Computed values

Cl4 K2 Se1 in I4/mmm
functional: r2SCAN+rVV10
average Bader volume of K: 20.6 Å3
average Bader volume of Se: 27.9 Å3
average Bader volume of Cl: 31.9 Å3

Ho1 Li1 O8 W2 in P2/c
functional: r2SCAN
closest W–O contact distance: 1.78 Å
closest Li–O contact distance: 2.05 Å
closest Ho–O contact distance: 2.20 Å

Ba5 In4 in C2/m
functional: r2SCAN
volume-normalized absorption cross section of a small nanosphere in water (400–700 nm): 22 μm²/μm³
volume-normalized absorption cross section of a small nanosphere in water (700–1350 nm): 6.4 μm²/μm³

Rb2AuTaSe4 in Fddd
functional: r2SCAN+rVV10
average Bader volume of Rb: 28.8 Å3
average Bader volume of Au: 26.5 Å3
average Bader volume of Ta: 15.3 Å3
average Bader volume of Se: 37.5 Å3

C5H4MnN2O5 in P21
functional: HSE06
computed direct band gap: 3.55 eV

Hf1 Nb1 Pd1 in P4/nmm
functional: r2SCAN
imaginary part of the interband dielectric function at 3 eV: 17
imaginary part of the interband dielectric function at 5 eV: 13

BaAg(SeO4)2 in P-1
functional: r2SCAN
net magnetic moment μ: 0.00 μB/atom

La4CoBi in C2/c
functional: r2SCAN
average interband ε₂ between 800 and 2500 nm: 34

lutetium triiodide in R-3
functional: r2SCAN shifted to the HSE06 gap+SOC
E$_{onset}$ (direct absorption, α = 1/μm): 3.96 eV
computed offset of the absorption onset above the band gap: 0.41 eV
E$_{onset}$ (direct absorption, α = 10/μm): 4.12 eV
direct optical absorption coefficient α at λ = 589 nm: 0.00 per μm
η$_{max}$ of an ideal 0.5 μm thick solar cell (direct transitions only): 0.0 %

N1 S3 Tb3 in Pnma
functional: r2SCAN shifted to the HSE06 gap
long-wavelength index of refraction: 2.52
electronic part of the relative permittivity (ε$_{el}$): 6.33
refractive index n (λ = 589 nm): 2.68
static electronic birefringence: 0.016
birefringence Δn at 589 nm: 0.018
E$_{onset}$ (direct absorption, α = 1/μm): 2.76 eV

ZrVSi2O7 in C2
functional: r2SCAN+U
atomic volume: 11.7 Å³ per atom

TlCuTeSe3 in Cmcm
functional: r2SCAN+rVV10
resistivity–mean free path product along the worst axis: 75.9 ×10⁻¹⁶ Ω m²

hexagonal dipraseodymium trioxide
functional: r2SCAN
effective mass of holes in the a–b plane: 2.9 m₀
m$_h$* along c: 1.4 m₀

Co2Sn3Te3 in R-3
functional: r2SCAN
3d orbital population per Co atom (occupied states): 8.0
mean energy of the filled cobalt 3d states measured from the valence band edge: -1.46 eV
5s orbital population per Sn atom (occupied states): 1.6
mean energy of the filled tin 5s states measured from the valence band edge: -6.85 eV
5p orbital population per Sn atom (occupied states): 2.4
mean energy of the filled tin 5p states measured from the valence band edge: -3.05 eV

Ba8P3NBr4 in R-3m
functional: r2SCAN+rVV10
4p orbital population per Br atom (occupied states): 5.7
mean energy of the filled bromine 4p states measured from the valence band edge: -4.23 eV

Sr2PtSn2 in C2/m
functional: r2SCAN
5d orbital population per Pt atom (occupied states): 9.2
barycentre of the filled part of the Pt 5d band referenced to the Fermi energy: -3.07 eV
5s orbital population per Sn atom (occupied states): 1.6
barycentre of the filled part of the Sn 5s band referenced to the Fermi energy: -7.19 eV
5p orbital population per Sn atom (occupied states): 3.4
barycentre of the filled part of the Sn 5p band referenced to the Fermi energy: -2.04 eV

Cu2 La1 Nd1 O2 Te2 in P4mm
functional: r2SCAN
principal component of the electric field gradient at the lanthanum site: 9.84 ×10²¹ V/m²
asymmetry parameter η of the La EFG tensor: 0.00
magnitude of the La quadrupole coupling constant: 49.0 MHz
highest nuclear quadrupole resonance frequency of lanthanum: 10.5 MHz
principal component of the electric field gradient at the copper site: -0.58 ×10²¹ V/m²
asymmetry parameter η of the Cu EFG tensor: 0.05

Cl1 F1 O7 Pb2 Se2 Ti1 in P2$_1$
functional: r2SCAN
average net Bader charge per Pb atom: 1.50 e
average net Bader charge per Ti atom: 2.39 e
average net Bader charge per Se atom: 2.07 e
average net Bader charge per Cl atom: -0.70 e
average net Bader charge per O atom: -1.15 e
average net Bader charge per F atom: -0.75 e

Au2 La4 O9 in Pbcn
functional: r2SCAN
shear modulus: 46.2 GPa
Young's modulus of elasticity: 122 GPa
Poisson ratio: 0.32
crystal density: 7.79 g cm⁻³
bulk modulus under hydrostatic loading: 114 GPa
universal anisotropy index (5G_V/G$_R$ + K$_V$/K$_R$ − 6): 0.11

Bi2 Cl1 In1 O4 in P4/mmm
functional: r2SCAN
E$_{form}$: -1.52 eV per atom

Br6 Mn1 Tl1 in C2/m
functional: r2SCAN+U+rVV10
magnitude of the Mn spin magnetic moment with spin-orbit coupling: 4.00 Bohr magnetons

Cu2 P4 Zr9 in P4/mbm
functional: r2SCAN
PDOS(E$_F$) of zirconium 4d orbitals per eV per atom of Zr: 1.07
PDOS(E$_F$) of copper 3d orbitals per eV per atom of Cu: 0.19
PDOS(E$_F$) of phosphorus 3p orbitals per eV per atom of P: 0.090

Ca2 I2 Po1 in P-3m1
functional: r2SCAN shifted to the HSE06 gap+SOC
long-wavelength index of refraction: 2.20
electronic part of the relative permittivity (ε$_{el}$): 4.84
refractive index n (λ = 589 nm): 2.35
static electronic birefringence: 0.043
birefringence Δn at 589 nm: 0.080
E$_{onset}$ (direct absorption, α = 1/μm): 3.14 eV

CuBeP in P4/nmm
functional: r2SCAN
electron DOS mass m$_{de}$: 0.58 m₀
effective conduction band density of states (300 K): 1.1e+19 cm^-3
energy separation to the next conduction band: 0.75 eV
hole effective mass: 0.22 m₀
density of states effective mass of holes: 0.48 m₀
N$_v$ at 300 K: 8.4e+18 cm^-3

Cr1 Ge1 O6 V1 in P4$_2$nm
functional: r2SCAN+U
B/G ratio: 2.02
longitudinal wave velocity: 8.58 km s⁻¹
speed of sound (transverse waves): 4.68 km s⁻¹
mean acoustic wave velocity: 5.22 km s⁻¹
Debye temperature (Θ$_D$): 731 K
minimum lattice thermal conductivity κ$_{min}$: 2.2 W m-1 K-1

TlFe(AsO4)2 in I-4m2
functional: r2SCAN+U
average Bader volume of Tl: 13.3 Å3
average Bader volume of Fe: 8.0 Å3
average Bader volume of As: 7.8 Å3
average Bader volume of O: 13.3 Å3

Ge2 K3 Nb3 O13 in P-62m
functional: r2SCAN shifted to the HSE06 gap
index of refraction at 589 nm for light polarized perpendicular to the c-axis: 2.04
n$_c$(589 nm): 2.17

HfNi12Al3 in P4/mmm
functional: r2SCAN
magnetisation μ$_{0M}$: 0.16 T
spin polarization of the density of states at the Fermi level: -71 %

Br2 F4 Na1 Sb1 in P4$_2$/m
functional: r2SCAN
CBM effective mass: 0.83 m₀

Li2ZrF6 in P-31m
functional: r2SCAN shifted to the HSE06 gap
long-wavelength index of refraction: 1.50
electronic part of the relative permittivity (ε$_{el}$): 2.25
refractive index n (λ = 589 nm): 1.51
static electronic birefringence: 0.007
birefringence Δn at 589 nm: 0.008
Abbe number: 84

TlCuBr5 in C2/c
functional: r2SCAN+rVV10
closest Cu–Br contact distance: 2.32 Å
closest Tl–Br contact distance: 2.55 Å

Ag2 Ca1 Zn2 in I4/mmm
functional: r2SCAN
atomic volume: 20.2 Å³ per atom